DFT-PBE run on rhombohedral MoAl5 (space group R-3c), W substituting for Mo, W doping level: 25% finished: lattice constant a = 4.947 Å, unit-cell edge length c = 26.32 Å, avg. dopant–NN distance (12 neighbors) = 2.794 Å, ΔV_atom/V_atom = -0.043 %
DFT-PBEsol run on trigonal MoSi3C4 (space group P3m1) finished: lattice constant a = 3.089 Å, unit-cell edge length c = 10.60 Å